Simulation summary

PBEsol on HSE06 geometries run on ZrO2/SiO2 on Si(001), Si dangling bond (backed by two Si and one O) (charge +1; 1.0 Å into the Si from the Si/SiO2 interface at the channel's lower face; nearest its centre are Si at 0.0 Å, O at 1.6 Å and Si at 2.3 Å) in a stack (remark: atoms' shifts narrowly missed their lab check; one small model of the interface) finished: defect-induced initial-state Si 2p core-level shift for one atom 0.0 Å from the defect center = 1.32 eV, defect-induced initial-state O 1s core-level shift for one atom 1.6 Å from the defect center = 0.93 eV, initial-state ΔBE(Si 2p) due to the defect (avg. of 2 atoms, 2.3 Å from defect center) = 0.61 eV, defect-induced initial-state Si 2p core-level shift for one atom 3.0 Å from the defect center = 0.42 eV, defect-induced initial-state Si 2p core-level shift for one atom 3.2 Å from the defect center = 0.49 eV, defect-induced initial-state Si 2p core-level shift for one atom 3.4 Å from the defect center = 0.39 eV